Computed values

Mg interstitial in a-MgAl2O4 (Fermi level at mid-gap) was studied in r2SCAN (remark: not checked against measurements; a learned potential made the glass), where its thermodynamically stable charge state equals 2 e.
Within RPBE, the point defect He_i in fluorite-type CoSi2 (in the lowest form on its migration path) (remark: not checked against measurements) is found to have an isotropic elastic dipole (positive for lattice expansion) of 4.3 eV.
The reaction C2H4(g) → C2H4* (addition to dangling bonds; one C atom bonds to each site) at the two atoms of the upper terrace's last dimer (bare Si and bare Si) on clean silicon (001) 2×1 surface with SB steps of the rebonded type (4.73 nm² cell) was studied in rev-vdW-DF2//r²SCAN+rVV10 (remark: not checked against measurements; the steps were kept buckled, though a level form with spins is lower in some methods), where its adsorption energy prior to reaction, negative for binding equals -0.56 eV and its reaction energy with the separated reactants as the zero of energy, to the product equals -2.04 eV.
Within LAK on r²SCAN geometries, an O atom (bonded to 1 In and 2 Ga; 3.54 Å from the defect) at interstitial H (charge +1; as a hydroxyl; nearest metals In at 2.4 Å, Ga at 2.7 Å, In at 2.7 Å, In at 2.8 Å and In at 2.9 Å) in amorphous In-Ga oxide (In:Ga = 3:1) (remark: such values missed their lab check; a learned potential made the glass) is found to have a ¹⁷O quadrupole coupling constant (C_Q) of 5.66 MHz.
the splitting of adsorbed TiBr into titanium and bromine adatoms on the aluminum-terminated (110) face of gamma-phase TiAl was studied in optB88-vdW//rev-vdW-DF2 (remark: this method puts whole depositions too far uphill), where its ΔE of reaction with adsorbates at infinite separation equals 0.87 eV.
Within HSE06 (relaxed in HSE06), an O vacancy in amorphous In-Ga-Zn oxide (In:Ga:Zn = 3:1:2) (168-atom sample no. 7) (remark: a learned potential made the glass; not checked against measurements; the RPA puts such levels lower in energy) is found to have a depth of the thermodynamic transition level ε(+2/0) below the CBM, using the most stable site for each charge of -0.63 eV.
a free-standing Hf0.5Zr0.5O2 slab (parent phase: tetragonal P42/nmc, orientation: (110), cation layers: 6) (indexed on a 3.6 × 3.6 × 5.2 Å cell, Hf and Zr in alternate planes, with 2 HF taken up on each face per 26 Å² cell) was studied in r²SCAN+rVV10 (remark: not checked against measurements; it may have no barrier to the lower form; sensitive to the arrangement of H; only metastable; the k-mesh can miss a band edge), where its energy from the valence band maximum to the vacuum level (average of both surfaces) equals 7.50 eV, its depth of the conduction band minimum below the vacuum level, averaged over both faces equals 2.56 eV and its calculated bandgap (counting any surface states) equals 4.94 eV.
Ca2N (calcium nitride) [R-3m, #166] (r2SCAN structure) was studied in r2SCAN (remark: without dispersion, so weakly bound layers or chains may lie too far apart), where its ballistic conductance per unit area across the (0001) plane equals 0.0748 ×10¹⁵ S/m², its ballistic conductance per unit area across the (10-10) plane equals 0.287 ×10¹⁵ S/m², its ballistic conductance per unit area across the (11-20) plane equals 0.290 ×10¹⁵ S/m² and its ballistic conductance per unit area across the (10-11) plane equals 0.285 ×10¹⁵ S/m².
A free-standing 0.95 nm diameter [110] nanowire of WSi2 (tungsten silicide) [I4/mmm, #139] (24 atoms per repeat, as W8Si16) was studied in RPBE on rescaled r²SCAN geometries (remark: not checked against measurements; partly reconstructed from the ideal cut), where its excess energy with respect to bulk at 0 K equals 0.782 eV atom⁻¹ and its excess energy normalized by the nominal surface area at 0 K equals 2.17 J m-2.
The point defect Hg_Ga in wurtzite GaN [P6_3mc, #186] (net spin 2 μB at charge +1 and 1 μB at charge 0) was studied in DD-r²SCAN (remark: from an extrapolated curve; such barriers missed their lab check, and real ones can be far lower), where its Eb,p (classical, CC diagram, q = 0 before capture) equals 0.01 eV.
The inclusion of four hexagonally stacked layers on (111) in AlN (aluminum nitride) [F-43m, #216] (both faces together) was studied in PBEsol on r²SCAN geometries (remark: not checked against measurements), where its planar fault energy equals -300 mJ/m².
the gas-phase dissociative ionization e⁻ + HfCl3(dmp) → HfCl3 + dmp⁺ (rearranged) + 2 e⁻ (dmp: 3-dimethylaminopropyl) was studied in B2GP-PLYP-D3(BJ)//ωB97X-D3(BJ) (remark: not checked against measurements), where its thermochemical threshold at 0 K equals 9.19 eV.
The reaction O-H* + SiMe3(OMe) + H2O → O-SiMe3* + MeOH + H2O (first ligand exchange) on α-cristobalite SiO2(101) surface with a single-silanol density of 4.9 nm⁻² (1.63 nm² cell) was studied in ωB97M-V//r²SCAN+rVV10 (remark: not checked against measurements), where its coadsorption energy Eco-ads of both molecules before they react, negative if bound equals -1.50 eV, its ΔE_rxn from the separated reactants to the separated products equals -0.42 eV, its energy of reaction from isolated reactants to isolated products, at the best site identified equals -0.49 eV, its E_rxn with the gaseous product still adsorbed, relative to the separated reactants equals -1.49 eV and its desorption energy E_des of both volatile products equals 1.07 eV.
Within r2SCAN, the point defect Bi_Si in GeSi3 [P-4m2, #115] (an ordered alloy, on the 2g site with 2 Si + 2 Ge neighbours at a mean 2.38 Å) (remark: may be far off, from a poor partition) is found to have a Bader charge on Bi for defect charge state q = +1 of -0.07 e.
EtOH adsorbed on bare monoclinic HfO2(001) (coverage 0.95 per nm², intact) was studied in ωB97M-V//r²SCAN+rVV10 (remark: the surface is metastable, as it has a lower form; at best metastable, as a reacted form is lower in r2SCAN+rVV10), where its adsorption energy, negative when adsorption is favourable equals -1.88 eV.
Within TASK on r²SCAN geometries, InAs (F-43m) with C replacing 3.12% of the As atoms (5.6×10²⁰ cm⁻³) (periodic array of neutral dopants, at the undoped r2SCAN+rVV10 lattice, no spin-orbit coupling) (remark: not checked against measurements) is found to have a cell volume times rms matrix element of the dopant potential between valence states separated by 0.52 Å⁻¹ and lying 0.24 eV from the band edge of 44 eV Å³.
Within rev-vdW-DF2, solid In2(C7H10F6NO2)2(Me)4 (C7H10F6NO2 has SMILES COCCNCC([O-])(C(F)(F)F)C(F)(F)F) (molecular crystal, space group P21/c, 2 formula units per primitive cell) is found to have a volumetric mass density of 1.946 g cm⁻³, a length of the crystallographic unique axis of 11.953 Å and a wavenumber of the softest optical mode at Γ of 19 cm-1.
hexagonal ReB2 (r2SCAN structure) was studied in r²SCAN with spin–orbit coupling + Boltzmann transport with a constant mean free path (remark: not checked against measurements), where its three-axis-averaged transverse orbital Δρ/ρ(0) at Bℓ = 100 T nm (ℓ the mean free path) equals 0.14 %, its three-axis-averaged transverse orbital Δρ/ρ(0) at Bℓ = 1000 T nm (ℓ the mean free path) equals 7.0 %, its three-axis-averaged longitudinal orbital magnetoresistance at Bλ = 100 T·nm equals 0.062 % and its three-axis-averaged longitudinal orbital magnetoresistance at Bλ = 1000 T·nm equals 3.4 %.
Ba on B's site in h-BN [P63/mmc] was studied in r²SCAN+rVV10 with HSE06 band edges + a polaron self-interaction correction (remark: such peaks were too low in GaN; this method missed its lab check on levels), where its vertical emission energy for radiative electron capture by the 0 state equals 2.12 eV.
Within vdW-DF2, Hf(OMe)4 adsorbed on bare Co(0001) (coverage 0.68 per nm², intact) is found to have a shortest bond from adsorbate Hf to surface Co of 2.68 Å.
A free-standing 0.78 nm thick (111) film of intermetallic RuAl [Pm-3m, #221] (9 atomic layers, both faces Al-terminated, with 6.5 Cl atoms/nm² adsorbed in an ordered layer on the top face) was studied in r2SCAN, where its adsorbate height h_Cl measured from the film's topmost atom equals 1.67 Å, its smallest Cl adatom–Al nearest-neighbour separation equals 2.24 Å and its smallest Cl adatom–Ru nearest-neighbour separation equals 2.53 Å.
The point defect Fe_Ga in CuAu-ordered GaAlAs2 (an ordered alloy, in the growth that favours it most, with chemical potentials relative to the elements of 0 eV for Fe and -0.69 eV for Ga) was studied in r²SCAN with HSE06 band edges (remark: not checked against measurements), where its formation energy in the 0 charge state with the Fermi level at the valence band maximum equals 0.94 eV, its formation energy in the -1 charge state with the Fermi level at the valence band maximum equals 1.85 eV, its formation energy in the -2 charge state with the Fermi level at the valence band maximum equals 3.86 eV and its formation energy with the Fermi level at midgap equals 0.93 eV.
H adatom on fcc Ir(111), one per surface cell (102 Å² surface cell) was studied in r2SCAN (remark: not checked against measurements), where its fraction of reflected electrons with conserved in-plane wavevector equals 0.85 and its electron band-switching probability on reflection equals 0.42.
hydroxylated wurtzite ZnO(10-10) with 3.0 terminal OH, 3.0 bridging OH and 3.0 H2O per nm², with CO2 adsorbed (coverage 0.75 per nm², intact) was studied in rev-vdW-DF2//r²SCAN+rVV10 (remark: not checked against measurements; at best metastable, as a reacted form is lower in r2SCAN+rVV10), where its adsorption energy, negative when adsorption is favourable equals -0.27 eV.
the TaCl5* + SiH3* → TaCl4* + SiH3Cl* step on the (10-12) surface of TaSi2 with Si termination was studied in r²SCAN+rVV10//rev-vdW-DF2 (remark: this method puts whole depositions too far uphill), where its ΔE of reaction with adsorbates at infinite separation equals 0.11 eV.
A Si atom (bonded to 4 O at 1.58 to 1.68 Å; 2.4 Å from the defect's centre; 2.4 Å into the amorphous SiO2 from the interface at the N face (000-1) of GaN) at interstitial H (charge +1; 3.6 Å into the amorphous SiO2 from the interface at the N face (000-1) of GaN) in a stack of SiO2 on polar GaN surfaces was studied in HSE06 (remark: one small model of the interface), where its Si IAO charge (ground state) equals 1.80 e.
the reaction cyclo[CCCH(O)CHCHCH]* → CHCHCHCCCHO* on Ru(10-11) was studied in r²SCAN+rVV10//rev-vdW-DF2 (remark: the same calculation in rev-vdW-DF2 missed its lab check), where its Ea from the adsorbed reactant equals 0.71 eV.
An O atom (in MoO2; bonded to Mo) of the adsorbed product of the step MoO2Cl* → MoO2* + Cl* (earlier: MoO2Cl2 dissociates at its bond to Cl) on adsorbate-free Cu (111) facet (coverage 1.14 per nm²) was studied in r²SCAN on r²SCAN+rVV10 geometries (remark: the product may have lower forms), where its initial-state Bader charge of O (no core hole) equals -0.83 e, its final-state Bader charge of O, including the core-hole charge equals -0.60 e and its core-hole-induced increase in the adsorbate's Bader electron count (overestimates CT) equals 0.93.
Within a collision-limit estimate on PBE0-D3(BJ), the gas-phase reaction Ag(thd) → Ag + thd (thd: 2,2,6,6-tetramethyl-3,5-heptanedionato) (remark: not checked against measurements) is found to have a log10 of an upper bound on the high-pressure rate constant in s⁻¹ at 200 °C of -6.8, a log10 of an upper bound on the high-pressure rate constant in s⁻¹ at 300 °C of -2.5 and a log10 of an upper bound on the high-pressure rate constant in s⁻¹ at 400 °C of 0.6.
NaCl-type ZrP (r2SCAN structure) was studied in r²SCAN with spin–orbit coupling + Boltzmann transport with a constant mean free path (remark: not checked against measurements), where its three-axis-averaged transverse orbital Δρ/ρ(0) at Bℓ = 100 T nm (ℓ the mean free path) equals 0.34 %, its three-axis-averaged transverse orbital Δρ/ρ(0) at Bℓ = 1000 T nm (ℓ the mean free path) equals 12 %, its three-axis-averaged longitudinal orbital magnetoresistance at Bλ = 100 T·nm equals 0.13 % and its three-axis-averaged longitudinal orbital magnetoresistance at Bλ = 1000 T·nm equals 2.8 %.
PtSbSe [P2_13, #198] (r2SCAN structure) was studied in HSE06, where its ⟨vF⟩ equals 5.39 ×10⁵ m/s.
gaseous RuI3⁻ (anion of: ruthenium triiodide) was studied in ωB97M-V//ωB97X-D3(BJ), where its 2S+1 (ground state) equals 5.